First-principles data

| compound | symmetry | functional | calculated minimum direct band gap [eV] | experiment |
|---|---|---|---|---|
| monoclinic ordered Mg0.75Hg0.25O | C2/m, monoclinic | DD-r²SCANH | 3.427 | - |
| zincite (ZnO) | - | DD-r²SCANH | 2.795 | band gap = 3.2 eV (bulk) |